Simulation summary

Formula	Space group	System	Functional	Remark	Result
ScSbTe₃	Pnma, no. 62	(010) face, 6.3-Å-thick slab	BEEF-vdW	doubtful: it includes the strain energy of another functional's geometry	surface energy 0.49 J/m²
chalcopyrite magnesium silicon arsenide	-	vanadium-on-Mg substitution, substituted fraction x = 1/10	PBEsol+SOC	-	total magnetization of the cell 3 Bohr magnetons; maximum local spin moment 2.360 Bohr magnetons; largest single-atom μ_orb (magnitude) 0.059 Bohr magnetons
SrIn2S4	I422	-	HSE06 hybrid DFT	-	E_onset (α = 10 μm⁻¹) 4.235 eV; optical reflectance for 589 nm light 15.84 %; refractive index at a wavelength of 589 nm 2.322; absorption index k at 589 nm 0.000; refractive index at a wavelength of 193 nm 2.596; absorption index k at 193 nm 1.346
yttrium orthoscandate (YScO₃)	Pnma, no. 62	(001) face, 10.8-Å-thick slab	r2SCAN meta-GGA	-	ionization potential 5.79 eV
Ta₂Pd₉Zn	P4/mmm, no. 123	-	DFT (PBEsol)	-	density of states within about 0.4 eV of the Fermi energy 0.413 states/eV per atom
IrAu8	I4/mmm	(110) surface, 18.2 Å film	HSE06 hybrid DFT	-	density of states within about 0.2 eV of the Fermi energy 0.396 states/eV per atom
CaFe2Si2	I4/mmm	-	HSE12s	-	density of states within about 0.2 eV of the Fermi energy 0.400 states/eV per atom; spin polarization near EF -15.22 %; maximum local spin moment 3.105 Bohr magnetons
Mg₂MnSe₃	Imm2, no. 44	(100) face, 8.4-Å-thick slab	HSE06 hybrid DFT	not the ground state	surface energy 0.47 J/m²
americium diiodide (AmI₂)	P2₁/c, no. 14	(001) face, 15.2-Å-thick slab	HSE06 hybrid DFT	-	E_vac − E_CBM 2.32 eV
Ga₂AlAs₃	P31m, no. 157	(10-10) face, 6.0-Å-thick slab	HSE06 hybrid DFT	-	calculated Eg (direct) 1.968 eV
Zn₂Cd₂SSeTe₂	Amm2, no. 38	-	DFT (PBEsol)	-	average distance from Zn to its 4 nearest neighbors 2.528 Å
ZrAgAl	Cmcm, no. 63	(100) face, 9.3-Å-thick slab	HISS	-	density of states within about 0.2 eV of the Fermi energy 0.379 states/eV per atom
Mn₃Pd₇	C2/m, no. 12	(100) face, 6.8-Å-thick slab	DFT (PBEsol)	not the ground state	density of states within about 0.2 eV of the Fermi energy 0.823 states/eV per atom; spin polarization near EF -13.78 %; maximum local spin moment 4.140 Bohr magnetons
Ba₂CaMgN₈	C2, no. 5	-	DFT-LDA	-	density of states within about 0.4 eV of the Fermi energy 0.505 states/eV per atom
SnPb3O8	Pm	-	MS0	-	density of states within about 0.4 eV of the Fermi energy 0.477 states/eV per atom
Cu₂InAlS₃Se	P1, no. 1	-	DFT (PBEsol)	-	calculated band gap 0.63 eV
dizirconium silicide (Zr₂Si)	I4/mcm, no. 140	Bi-on-Si substitution, substituted fraction x = 1/8	HSE06 hybrid DFT	-	density of states within about 0.4 eV of the Fermi energy 0.358 states/eV per atom
Y3PbC	Pm-3m	-	N12	-	calculated band gap 0.00 eV
RuNi₃Al₄	Cmmm, no. 65	Au-on-Ru substitution, substituted fraction x = 1/4	HSE06 hybrid DFT	-	density of states within about 0.4 eV of the Fermi energy 0.306 states/eV per atom
GaAl₃P₂As₂	Amm2, no. 38	-	PBEsol+D3	-	bulk modulus 82 GPa
MgCd₃Hg₃S₇	P1, no. 1	Ga-on-Hg substitution (site 1 of 3), substituted fraction x = 1/6	HSE06 hybrid DFT	-	calculated widest band gap in the vicinity of the Fermi level 1.437 eV; calculated highest occupied to lowest unoccupied eigenvalue gap 0.000 eV
LaBi₂Sb₂	Cmcm, no. 63	(110) face, 8.8-Å-thick slab	HSE06 hybrid DFT	-	calculated band gap 0.00 eV
ZrCoGa2	Cmcm	-	HSE06 hybrid DFT	-	calculated band gap 0.00 eV
LaLu₅N₆	C2/m, no. 12	-	HSE06 hybrid DFT	doubtful: it includes the strain energy of another functional's geometry	formation energy from the elements -1.78 eV per atom
Mg₃Y₃LuCo₂	Pm, no. 6	-	DFT (PBEsol)	-	formation energy from the elements -0.16 eV per atom
LuPb₂SbO₆	C2/m, no. 12	neutral interstitial H atom, 30-atom host supercell	HSE06 hybrid DFT	doubtful: the cell's symmetry or starting geometry may have kept it from a lower structure	calculated widest band gap in the vicinity of the Fermi level 1.386 eV; calculated highest occupied to lowest unoccupied eigenvalue gap 1.311 eV; total magnetization of the cell 1 Bohr magnetons; maximum local spin moment 0.514 Bohr magnetons
ScTaS4	P2/m	Bi substituting for S (next to 2 Sc and 1 Ta), 1 in 16	r2SCAN+D3(BJ)	-	a-axis length 6.013 Å; unit-cell parameter b 3.440 Å; cell parameter along the c axis 6.304 Å; average distance from the impurity site to the 3 nearest atoms 3.096 Å; relative change in mean atomic volume 3.177 %
NaBeP	P6₃/mmc, no. 194	neutral P vacancy, relative to the pure elements, supercell of 54 atoms	DFT (PBEsol)	-	defect formation energy 4.50 eV
Mn4Co3	R-3	Mg substituting for Mn (next to 6 Co and 2 Mn), 1 in 16	r2SCAN+rVV10	doubtful: it includes the strain energy of another functional's geometry	substitutional energy 0.97 eV
Cu₄Si	I4/m, no. 87	-	DFT-LDA	-	density of states within about 0.2 eV of the Fermi energy 0.251 states/eV per atom
La₆ZnIn₅	Cmmm, no. 65	(100) face, 8.2-Å-thick slab	DFT (PBEsol)	-	work function 3.40 eV
copper germanium sulphide (Cu₂GeS₃)	Imm2, no. 44	-	SCAN+rVV10	-	density of states within about 0.4 eV of the Fermi energy 0.118 states/eV per atom